Computed values

| crystal | system | theory | remark | result |
|---|---|---|---|---|
| polar Pca2₁ phase of Hf0.5Zr0.5O2 with 3.12 cat.% Sr and compensating vacancies on 1.56% of O sites | (111) layer strained biaxially by -2%, random alloy modelled by a single Zr16Hf15SrO63 SQS, no domain walls, long axis as 1 and polarization direction as 3, fluorite taken as the nonpolar reference | r²SCAN+rVV10 | - | frozen-ion piezoelectric stress coefficient e33 0.60 C/m²; e33 (internal-strain contribution) -2.65 C/m²; clamped-ion C33 447 GPa |
| wz-AlN:Mg,Zr with 12.5% Mg and 12.5% Zr as percentages of all cation sites | cell and ions relaxed to zero stress, one Al36Mg6Zr6N48 SQS cell, single ferroelectric domain | r²SCAN+rVV10 | - | frozen-ion piezoelectric stress coefficient e33 -0.44 C/m²; e33 (internal-strain contribution) 2.88 C/m²; clamped-ion C33 403 GPa |
| polar o-ZrO2 co-doped on the cation sublattice with Al (6.25%) and Ta (6.25%) | (001) layer strained biaxially by 0%, random alloy modelled by a single Zr28Al2Ta2O64 SQS, no domain walls, long axis as 1 and polarization direction as 3, fluorite taken as the nonpolar reference | r²SCAN+rVV10 | - | frozen-ion piezoelectric stress coefficient e33 0.61 C/m²; e33 (internal-strain contribution) -2.40 C/m²; clamped-ion C33 438 GPa |
| wurtzite GaN containing 8.33 at.% gadolinium relative to total cations | (0001) film, +1% biaxial strain, one Ga44Gd4N48 SQS, single-domain | r²SCAN+rVV10 | - | frozen-ion piezoelectric stress coefficient e33 -0.84 C/m²; e33 (internal-strain contribution) 2.04 C/m²; clamped-ion C33 410 GPa |
| polar orthorhombic (Pca21) Hf0.5Zr0.5O2 with Mg on 3.12% of the cation sites and compensating vacancies on 1.56% of the O sites | (111) film at -1% biaxial strain, one quasi-random Zr16Hf15MgO63 cell, single domain, axis 1 the long one and 3 along the polarization as counted from fluorite | r²SCAN+rVV10 | - | frozen-ion piezoelectric stress coefficient e33 0.60 C/m²; e33 (internal-strain contribution) -2.14 C/m²; clamped-ion C33 443 GPa |
| polar orthorhombic (Pca21) Hf0.5Zr0.5O2 with Ti on 3.12% of the cation sites | stress-free, one quasi-random Zr16Hf15TiO64 cell, single domain, axis 1 the long one and 3 along the polarization as counted from fluorite | r²SCAN+rVV10 | - | frozen-ion piezoelectric stress coefficient e33 0.65 C/m²; e33 (internal-strain contribution) -2.30 C/m²; clamped-ion C33 439 GPa |
| polar Pca2₁ phase of HfO2 with 12.5 cat.% Al and compensating vacancies on 3.12% of O sites | (001) layer strained biaxially by +2%, random alloy modelled by a single Hf28Al4O62 SQS, no domain walls, long axis as 1 and polarization direction as 3, fluorite taken as the nonpolar reference | r²SCAN+rVV10 | a more distorted form of the stress-free polar phase is lower | frozen-ion piezoelectric stress coefficient e33 0.41 C/m²; e33 (internal-strain contribution) -3.09 C/m²; clamped-ion C33 423 GPa |
| polar Pca2₁ phase of ZrO2 with 18.8 cat.% Sc and compensating vacancies on 4.69% of O sites | unstressed, one Zr26Sc6O61 special quasi-random structure, single-domain, long axis labelled 1, positive 3 along the polarization relative to the fluorite parent phase | r²SCAN+rVV10 | a more distorted form of the stress-free polar phase is lower; functionals disagree widely | frozen-ion piezoelectric stress coefficient e33 0.49 C/m²; e33 (internal-strain contribution) -0.76 C/m² |
| polar Pca2₁ phase of HfO2 with 3.12 cat.% Ca and compensating vacancies on 1.56% of O sites | (001) layer strained biaxially by +2%, random alloy modelled by a single Hf31CaO63 SQS, no domain walls, long axis as 1 and polarization direction as 3, fluorite taken as the nonpolar reference | r²SCAN+rVV10 | - | frozen-ion piezoelectric stress coefficient e33 0.53 C/m²; e33 (internal-strain contribution) -2.49 C/m²; clamped-ion C33 425 GPa |
| wz-AlN:Zn,Si with 16.7% Zn and 16.7% Si as percentages of all cation sites | (0001) film, 0% biaxial strain, one Al32Zn8Si8N48 SQS, single-domain | r²SCAN+rVV10 | - | frozen-ion piezoelectric stress coefficient e33 -0.56 C/m²; e33 (internal-strain contribution) 1.75 C/m²; clamped-ion C33 492 GPa |
| wurtzite AlN containing 33.3 at.% scandium relative to total cations | (0001) film, 0% biaxial strain, one Al32Sc16N48 SQS, single-domain | r²SCAN+rVV10 | - | frozen-ion piezoelectric stress coefficient e33 -0.51 C/m²; e33 (internal-strain contribution) 3.03 C/m²; clamped-ion C33 363 GPa |
| wurtzite-type ZnO containing 2.08 at.% substitutional selenium on an anion basis | no applied stress or strain, Zn48O47Se cell, mono-domain | r²SCAN+rVV10 | - | frozen-ion piezoelectric stress coefficient e33 -0.68 C/m²; e33 (internal-strain contribution) 1.99 C/m²; clamped-ion C33 308 GPa |
| polar orthorhombic (Pca21) ZrO2 with Ti on 6.25% of the cation sites | (111) film at +2% biaxial strain, one quasi-random Zr30Ti2O64 cell, single domain, axis 1 the long one and 3 along the polarization as counted from fluorite | r²SCAN+rVV10 | - | frozen-ion piezoelectric stress coefficient e33 0.62 C/m²; e33 (internal-strain contribution) -2.61 C/m²; clamped-ion C33 417 GPa |
| polar orthorhombic (Pca21) ZrO2 with Y on 6.25% of the cation sites and Ta on 6.25% of the cation sites | stress-free, one quasi-random Zr28Y2Ta2O64 cell, single domain, axis 1 the long one and 3 along the polarization as counted from fluorite | r²SCAN+rVV10 | - | frozen-ion piezoelectric stress coefficient e33 0.65 C/m²; e33 (internal-strain contribution) -2.35 C/m²; clamped-ion C33 423 GPa |
| wurtzite GaN containing 41.7 at.% lanthanum relative to total cations | cell and ions relaxed to zero stress, one Ga28La20N48 SQS cell, single ferroelectric domain | r²SCAN+rVV10 | - | frozen-ion piezoelectric stress coefficient e33 -0.96 C/m²; e33 (internal-strain contribution) 2.22 C/m²; clamped-ion C33 281 GPa |
| wurtzite AlN containing 33.3 at.% antimony relative to total cations | cell and ions relaxed to zero stress, one Al32Sb16N48 SQS cell, single ferroelectric domain | r²SCAN+rVV10 | the gap is narrow, which makes responses unsure; functionals disagree widely | frozen-ion piezoelectric stress coefficient e33 -0.64 C/m²; e33 (internal-strain contribution) 1.52 C/m² |